1. layered hexagonal AlN, held flat, with Hf substituted on 6.25% of cation sites and 2.08% of cation sites left vacant for charge compensation, film constrained in plane to the (0001) net of the wurtzite phase, equibiaxial strain -3%, alloy modeled by one Al44Hf3N48 SQS: r2SCAN+rVV10 V per cation 18.87 Å^3, lattice parameter ratio c/a 1.544, σ∥ (mean in-plane stress, tensile positive) -50.4 GPa
2. layered hexagonal (held flat) AlN with B on 12.5% of the cation sites and Gd on 12.5% of the cation sites, stress-free, one quasi-random Al36B6Gd6N48 cell: r2SCAN+rVV10 V per cation 21.30 Å^3, lattice parameter ratio c/a 1.278
3. polar orthorhombic (Pca21) Hf0.5Zr0.5O2 with Ca on 6.25% of the cation sites and compensating vacancies on 3.12% of the O sites, (111) film at -2% biaxial strain, one quasi-random Hf15Zr15Ca2O62 cell, uniform polarization reversal with the polar and spacer layers swapping roles: r2SCAN+rVV10 V/N_cation at the transition state 33.31 Å^3, calculated VBM–CBM gap (at the transition state) 4.0 eV
4. wurtzite GaN with Zn on 25% of the cation sites and Ge on 25% of the cation sites, stress-free, one quasi-random Ga24Zn12Ge12N48 cell, uniform polarization reversal through the layered hexagonal structure: r2SCAN+rVV10 V/N_cation at the transition state 22.28 Å^3, c/a ratio in the transition-state geometry 1.424, calculated VBM–CBM gap (at the transition state) 0.7 eV
5. polar orthorhombic ZrO2 (space group Pca2₁), coherent (nucleation-free) switching with polar-spacer role reversal, (101) film, 0% biaxial strain: r2SCAN+rVV10 (remark: another path to the same state is lower) V/N_cation at the transition state 35.81 Å^3, calculated VBM–CBM gap (at the transition state) 4.9 eV
6. zinc blende Zn0.67Mg0.33O with Si on 2.08% of the cation sites and compensating vacancies on 2.08% of the cation sites, stress-free, one quasi-random Zn30Mg16SiO48 cell: r2SCAN+rVV10 V per cation 23.35 Å^3
7. wz-AlN:Li,Hf with 4.17% Li and 8.33% Hf as percentages of all cation sites, cell relaxed to zero stress, single Al42Hf4Li2N48 SQS, lowest-energy polarization inversion path found with no imposed uniformity, 48 f.u.: r2SCAN+rVV10 V/N_cation at the transition state 21.90 Å^3, c/a ratio in the transition-state geometry 1.604, calculated VBM–CBM gap (at the transition state) 3.4 eV
8. Zn-doped antipolar orthorhombic Pbca ZrO2 with 3.12% Zn on the cation sites and 1.56% charge-compensating O vacancies on the O sites, film constrained in plane to the (001) net of the polar phase, biaxially strained by 0%, own lowest-energy orientation, alloy modeled by one Zr31ZnO63 SQS: r2SCAN+rVV10 V per cation 33.53 Å^3, σ∥ (mean in-plane stress, tensile positive) -0.9 GPa
9. polar orthorhombic (Pca21) HfO2 with C on 1.56% of the anion sites and compensating vacancies on 1.56% of the O sites, stress-free, Hf32CO62 cell, lowest unconstrained path found for polarization reversal in 32 formula units: r2SCAN+rVV10 V/N_cation at the transition state 33.22 Å^3, calculated VBM–CBM gap (at the transition state) 3.5 eV
10. polar orthorhombic (Pca21) HfO2 with Y on 3.12% of the cation sites and V on 3.12% of the cation sites, stress-free, one quasi-random Hf30YVO64 cell: r2SCAN+rVV10 V per cation 33.28 Å^3, mean polar off-site displacement of the anion sublattice from fluorite 0.268 Å
11. Gd-substituted polar orthorhombic HfO2 with Gd on 6.25% of cation sites and 1.56% of the O sites vacant to compensate it, (111) film, +2% biaxial strain, Hf30Gd2O63 SQS cell, homogeneous polarization switching with polar and spacer layers interchanged: r2SCAN+rVV10 (remark: another path to the same state is lower; 4f levels left out) V/N_cation at the transition state 35.65 Å^3, calculated VBM–CBM gap (at the transition state) 4.0 eV
12. polar orthorhombic (Pca21) ZrO2 with Ga on 6.25% of the cation sites and compensating vacancies on 1.56% of the O sites, (001) film at -1% biaxial strain, one quasi-random Zr30Ga2O63 cell, uniform polarization reversal with the polar and spacer layers swapping roles: r2SCAN+rVV10 V/N_cation at the transition state 33.31 Å^3, calculated VBM–CBM gap (at the transition state) 4.0 eV
13. Gd-substituted polar orthorhombic HfO2 with Gd on 12.5% of cation sites and 3.12% of the O sites vacant to compensate it, film constrained in plane to the (111) net of the polar phase, biaxially strained by +2%, own lowest-energy orientation, alloy modeled by one Hf28Gd4O62 SQS: r2SCAN+rVV10 V per cation 34.73 Å^3, σ∥ (mean in-plane stress, tensile positive) 5.5 GPa
14. wz-GaN:Ca,Nb with 8.33% Ca and 4.17% Nb as percentages of all cation sites, cell relaxed to zero stress, single Ga42Ca4Nb2N48 SQS, lowest-energy polarization inversion path found with no imposed uniformity, 48 f.u.: r2SCAN+rVV10 V/N_cation at the transition state 24.24 Å^3, c/a ratio in the transition-state geometry 1.629, calculated VBM–CBM gap (at the transition state) 1.9 eV
15. tetragonal (P42/nmc) Hf0.5Zr0.5O2 co-doped with 3.12 at.% Sr and 3.12 at.% W (cation basis), zero stress, one Hf15Zr15SrWO64 special quasirandom structure (SQS): r2SCAN+rVV10 V per cation 33.65 Å^3
16. polar orthorhombic (Pca21) ZrO2 with Al on 6.25% of the cation sites and W on 3.12% of the cation sites, mechanically free, single SQS configuration Zr29Al2WO64, uniform polarization flip, spacer layers turn polar and polar layers turn into spacers: r2SCAN+rVV10 V/N_cation at the transition state 33.83 Å^3, calculated VBM–CBM gap (at the transition state) 3.1 eV
17. polar orthorhombic (Pca21) ZrO2 with V on 6.25% of the cation sites and N on 3.12% of the anion sites, stress-free, one quasi-random Zr30V2O62N2 cell, uniform polarization reversal through the tetragonal structure: r2SCAN+rVV10 V/N_cation at the transition state 33.94 Å^3, calculated VBM–CBM gap (at the transition state) 2.3 eV
18. Na-Ga codoped zincblende ZnO with 16.7% and 16.7% of the cations replaced, respectively, zero stress, one Zn32Na8Ga8O48 special quasirandom structure (SQS): r2SCAN+rVV10 V per cation 24.20 Å^3
19. wurtzite GaN with Mg on 8.33% of the cation sites and Si on 8.33% of the cation sites, (0001) film at -2% biaxial strain, one quasi-random Ga40Mg4Si4N48 cell, lowest unconstrained path found for polarization reversal in 48 formula units: r2SCAN+rVV10 V/N_cation at the transition state 22.27 Å^3, c/a ratio in the transition-state geometry 1.716, calculated VBM–CBM gap (at the transition state) 2.3 eV
20. polar orthorhombic (Pca21) Hf0.5Zr0.5O2 with Y on 6.25% of the cation sites and Ta on 6.25% of the cation sites, clamped to the polar phase's (001) plane at 0% biaxial strain, in its own lowest orientation, one quasi-random Hf14Zr14Y2Ta2O64 cell: r2SCAN+rVV10 V per cation 33.66 Å^3, σ∥ (mean in-plane stress, tensile positive) 0.0 GPa
21. Ho-substituted polar orthorhombic Hf0.5Zr0.5O2 with Ho on 6.25% of cation sites and 1.56% of the O sites vacant to compensate it, no applied stress, one quasirandom Hf15Zr15Ho2O63 supercell, single-domain homogeneous reversal by way of the T phase (P4_2/nmc): r2SCAN+rVV10 (remark: 4f levels left out) V/N_cation at the transition state 33.82 Å^3, calculated VBM–CBM gap (at the transition state) 4.2 eV
22. wurtzite GaN containing 4.17 at.% iron relative to total cations, cell relaxed to zero stress, single Ga46Fe2N48 SQS, lowest-energy polarization inversion path found with no imposed uniformity, 48 f.u.: r2SCAN+rVV10 V/N_cation at the transition state 23.21 Å^3, c/a ratio in the transition-state geometry 1.643, calculated VBM–CBM gap (at the transition state) 1.9 eV
23. wurtzite GaN with Ca on 8.33% of the cation sites and Zr on 8.33% of the cation sites, (0001) film at +2% biaxial strain, one quasi-random Ga40Ca4Zr4N48 cell, uniform polarization reversal through the layered hexagonal structure: r2SCAN+rVV10 V/N_cation at the transition state 23.22 Å^3, c/a ratio in the transition-state geometry 1.451, calculated VBM–CBM gap (at the transition state) 1.7 eV
24. wz-AlN:In,Gd with 4.17% In and 4.17% Gd as percentages of all cation sites, unstressed, one Al44In2Gd2N48 SQS, uniform polarity inversion across the flat-layer hexagonal state: r2SCAN+rVV10 (remark: 4f levels left out) V/N_cation at the transition state 20.56 Å^3, c/a ratio in the transition-state geometry 1.287, calculated VBM–CBM gap (at the transition state) 3.2 eV
25. Sr-substituted polar orthorhombic Hf0.5Zr0.5O2 with Sr on 6.25% of cation sites and 3.12% of the O sites vacant to compensate it, (111) thin film, +2% epitaxial strain, one Hf15Zr15Sr2O62 SQS supercell, lowest unconstrained path found for ferroelectric switching of 32 f.u.: r2SCAN+rVV10 V/N_cation at the transition state 34.54 Å^3, calculated VBM–CBM gap (at the transition state) 4.3 eV
26. polar orthorhombic (Pca21) HfO2 with Al on 6.25% of the cation sites and V on 6.25% of the cation sites, stress-free, one quasi-random Hf28Al2V2O64 cell, lowest unconstrained path found for polarization reversal in 32 formula units: r2SCAN+rVV10 V/N_cation at the transition state 33.32 Å^3, calculated VBM–CBM gap (at the transition state) 2.5 eV
27. polar orthorhombic (Pca21) HfO2 with Ce on 12.5% of the cation sites, (111) film with εxx = εyy = 0% in the film plane, one Hf28Ce4O64 SQS supercell, homogeneous reversal via space group Pbcm, O atoms traversing the cation planes: r2SCAN+rVV10 V/N_cation at the transition state 33.56 Å^3, calculated VBM–CBM gap (at the transition state) 2.2 eV